First-principles data

We ran r2SCAN meta-GGA on the (100) surface plane of Ti2Ni (I4/mcm, no. 140) (11.9 Å thick layer) and found that its surface formation energy is 2.23 J m-2.

When the V_{Ag}^{0} defect in AgCu7 (Cmmm, no. 65) (32 atoms per supercell) is calculated with HISS, the density of states N(E) averaged over approximately EF ± 0.4 eV is 0.215 states/eV per atom.

We ran DFT (PBEsol) on the (001) surface plane of PtCu4 (I4/m, no. 87) (3.7 Å thick layer) and found that its density of states N(E) averaged over approximately EF ± 0.2 eV is 0.375 states/eV per atom.

We ran r2SCAN meta-GGA on the (11-20) surface plane of ScInS2 (R-3m, no. 166) (7.4 Å thick layer) and found that its IP is 4.83 eV.

We ran MGGAC on the Si_{Sb} defect in In3SbS6 (P21/m, no. 11) (on 1 of 4 sublattice sites) and found that its total magnetic moment per cell is 1.011 Bohr magnetons and its largest local magnetic moment (spin contribution) is 0.298 Bohr magnetons.

We ran r2SCAN meta-GGA on moganite (SiO2) (C2/c) and found that its CBM effective mass is 0.50 m0. Measurements on SiO2 (amorphous) find an electron mass of 0.5 m_e (film, tunnelling effective mass, thermally grown thin oxide, Fowler-Nordheim tunnelling).

When the Pb_{Sc} defect in Lu2ScAlO6 (R3, no. 146) (on 1 of 4 sublattice sites) is calculated with HSE06 hybrid DFT, the a-axis lattice constant is 5.362 Å, the unit-cell edge length c is 15.63 Å, the average distance from the dopant site to its 6 nearest neighbors is 2.298 Å and the ΔV_atom/V_atom is 1.899 %.

When LaCu2Zn4 (I4/mmm, no. 139) is calculated with r2SCAN meta-GGA, the ΔEf is -0.21 eV atom⁻¹.

When the (110) surface of vacancy-ordered double perovskite Rb2PdBr6 (Fm-3m) (7.3 Å film) is calculated with HISS, the calculated bandgap energy is 2.42 eV.

We ran evGW0@PBEsol on SrPbTi6O14 (Pm, no. 6) and found that its median of the optical transition energies is 9.197 eV.

When the V_{Cu}^{0} defect in BaPd2Cu3 (P6/mmm, no. 191) (36-site supercell, all Δμ = 0 relative to the elemental phases) is calculated with DFT (PBEsol), the ΔEf is 1.02 eV.

We ran r2SCAN+SOC on the V_{Ir}^{0} defect in ZrIrGa5 (P4/mmm, no. 123) (28 atoms per supercell) and found that its density of states N(E) averaged over approximately EF ± 0.4 eV is 0.337 states/eV per atom.

We ran HSE06+D3(BJ) on Bi6S11I (Cm, no. 8) (distant pair) (remark: doubtful: it includes the strain energy of another functional's geometry) and found that its defect pairing energy (negative when pairing is favourable) is -0.557 eV.

When the Fe_{Ni}^{0} defect (site 1 of 3) in Fe3CoNi8 (Cmmm, no. 65) (24 atoms per supercell) is calculated with r2SCAN meta-GGA, the average outward displacement of the defect's nearest neighbors is 0.012 Å and the maximum atomic displacement in the host lattice is 0.024 Å.

We ran DFT (PBEsol) on the (110) surface plane of AuCuSi (F-43m, no. 216) (8.1 Å thick layer) and found that its surface formation energy is 1.01 J m-2.

We ran DFT (PBEsol) on the In_{Ru}^{0} defect in Y6RuIn2 (P-62m, no. 189) (54-site supercell, all Δμ = 0 relative to the elemental phases) and found that its ΔEf is 0.24 eV.

We ran PET-OMat-S (machine-learned potential) on Cd2Zn4SSe5 (Cm, no. 8) and found that its Debye temperature from elastic constants is 241.7 K.

When Pt substituting for Al (site 4 of 7) in MoAl4 (Cm) (1 in 24) is calculated with AM05, the density of states N(E) averaged over approximately EF ± 0.4 eV is 0.421 states/eV per atom.

We ran HSE06 hybrid DFT on Zr3Ti3Ta2N2 (Fmmm) and found that its calculated bandgap energy is 0.00 eV.

When Ni5Pd3B4 (Cm, no. 8) is calculated with rSCAN (remark: doubtful: it includes the strain energy of another functional's geometry), the excess enthalpy over a mechanical mixture of Pnnm Pd2B and Pnnm Ni2B is 88.53 meV atom⁻¹.

When MgCdZnSe3 (P63mc, no. 186) is calculated with r2SCAN+D3(BJ), the ΔEf is -0.98 eV atom⁻¹.

When the (100) surface of NaBeP (P4/nmm) (5.6 Å film) is calculated with vdW-DF3-opt1, the calculated minimum direct energy gap is 0.856 eV.

When a neutral Cr-on-B antisite in Cr3B2 (P4/mbm) (30-atom cell, B-rich) is calculated with DFT (PBEsol), the ΔEf is 4.96 eV.

We ran r2SCAN meta-GGA on La6IrO12 (R-3, no. 148) and found that its a-axis lattice constant is 10.31 Å and its unit-cell edge length c is 9.925 Å.